First-principles data

Q: What does r2SCAN+rVV10 give for Fe replacing Ni (Fe_Ni) (next to 4 In and 8 Ni) in InNi₆Sb [P4/mmm, No. 123] (1 in 24)?
A: The density of states N(E) averaged over approximately E_F ± 0.4 eV is 0.629 states/eV per atom, the near-E_F spin polarization is -15.15 %, the M_tot per cell is 4.015 Bohr magnetons and the maximum site-projected spin moment is 3.066 Bohr magnetons.

Q: What does r2SCAN+SOC give for HfPo(112̄0) [P6₃/mmc, No. 194] (9.3 Å film)?
A: The density of states N(E) averaged over approximately E_F ± 0.4 eV is 0.565 states/eV per atom.

Task: estimate the DFT-r2SCAN result for Ru substituting for Ir in CaZrIr4Si4 [P4/mmm] (1 in 12).
Answer: density of states N(E) averaged over approximately E_F ± 0.4 eV 0.304 states/eV per atom

Task: estimate the DFT-r2SCAN result for a neutral Co vacancy in Heusler Co2MnGa [Fm-3m] (32-atom cell).
Answer: density of states N(E) averaged over approximately E_F ± 0.4 eV 0.759 states/eV per atom, near-E_F spin polarization -0.03 %, M_tot per cell 36.36 Bohr magnetons and maximum site-projected spin moment 3.272 Bohr magnetons

Task: estimate the DFT-HSE06 result for Ag replacing Au (Ag_Au) in Ga₂ZnAu₂ [P6₃/mmc, No. 194] (1 in 12).
Answer: density of states N(E) averaged over approximately E_F ± 0.4 eV 0.320 states/eV per atom

Q: What does DFT (LDA) give for W₃TaSe₇Te [P3m1, No. 156] (remark: doubtful: the cells may be in different spin or electronic states, so their differences needn't come from the stated change)?
A: The density of states N(E) averaged over approximately E_F ± 0.4 eV is 0.262 states/eV per atom.

Task: estimate the DFT-PBEsol result for a neutral C vacancy (V_C) (next to 1 Nb and 5 Ta) in NbTa₃TiC₅ [Cm, No. 8] (30-atom cell).
Answer: density of states N(E) averaged over approximately E_F ± 0.4 eV 0.309 states/eV per atom

Task: estimate the OFR2 result for a neutral Pd vacancy (V_Pd) in Zn₂CuPd [P4/mmm, No. 123] (32-atom cell).
Answer: density of states N(E) averaged over approximately E_F ± 0.4 eV 0.319 states/eV per atom

Q: What does TM give for Au replacing Cu (Au_Cu) (next to 4 Ag and 8 Al) in Al₁₂Cu₃Ag [Fmmm, No. 69] (1 in 6)?
A: The density of states N(E) averaged over approximately E_F ± 0.4 eV is 0.296 states/eV per atom.

Task: estimate the DFT-PBEsol result for Au [C2/m, No. 12].
Answer: density of states N(E) averaged over approximately E_F ± 0.4 eV 0.292 states/eV per atom

Task: estimate the DFT-r2SCAN result for neutral Mn on the Pt site (Mn_Pt) (next to 1 Fe, 3 Mn and 8 Ni) in Ni₆Pt₂FeMn₃ [Pmm2, No. 25] (24-atom cell).
Answer: density of states N(E) averaged over approximately E_F ± 0.4 eV 0.494 states/eV per atom, near-E_F spin polarization -27.05 %, M_tot per cell 41.81 Bohr magnetons and maximum site-projected spin moment 3.842 Bohr magnetons

Q: What does DFT-HSE06 give for Zn replacing In (Zn_In) in InV₄C₂Sb [P6̄m2, No. 187] (1 in 4)?
A: The density of states N(E) averaged over approximately E_F ± 0.4 eV is 0.497 states/eV per atom.